First-principles data

When hexagonal ordered Na1.5Li1.5Sb (space group #187) is calculated with BLYP+D3(BJ) (remark: doubtful: the cell and its end members may not have kept one structure), the enthalpy of mixing ΔH_mix from the P63/mmc end members Na3Sb and Li3Sb is 72.46 meV per atom.